Compound & Case & Theory & Remark & Coverage-induced change in adsorption energy from the clean surface (positive if weaker) [eV] \\
\hline
Rh(C2H4)2(acac) adsorbed on Rh(211) precovered with 5.6 CH3 per nm² & 1.78 nm² cell, acac: acetylacetonate & r2SCAN+rVV10//rev-vdW-DF2 & the same calculation in rev-vdW-DF2 missed its lab check on clean surfaces; the slab's lower magnetic state isn't used; it binds differently on the clean surface & 1.81 \\
N2 adsorbed on Mo(110) precovered with 1.7 PhEt per nm² & 1.75 nm² cell, PhEt: ethylbenzene & r2SCAN+rVV10//rev-vdW-DF2 & the same calculation in rev-vdW-DF2 missed its lab check on clean surfaces; the search may have missed a lower arrangement of the layer; the clean surface's cell may differ in width & -0.05 \\
NH2NH adsorbed on Ru(10-15) precovered with 1.2 dmbd per nm² & 1.69 nm² cell, dmbd: 2,3-dimethylbutadiene & r2SCAN+rVV10//rev-vdW-DF2 & the same calculation in rev-vdW-DF2 missed its lab check on clean surfaces; the clean surface was searched harder than the layer; the clean surface's cell may differ in width & 0.21 \\
N2H4 adsorbed on Ir(211) precovered with 1.6 (MeCp) per nm² & 1.82 nm² cell & RPBE//rev-vdW-DF2 & the same calculation in rev-vdW-DF2 missed its lab check on clean surfaces; the clean surface's cell may differ in width & 0.50 \\